{"formula": "AlIn3O6", "sg": "Imm2", "xc": "SevenNet-0 (machine-learned potential)", "highest phonon frequency at q = 0 for the cell used in the calculation [cm-1]": 685.3}